First-principles data

[DFT (r2SCAN)] Li3MgCd2P3 (I-4m2): net magnetization = 0.00 Bohr magnetons per atom